DFT results

formula	space group	theory	formation energy [eV/atom]
Sr4Hf3TiO11	Pm	SevenNet-0 (machine-learned potential)	-3.18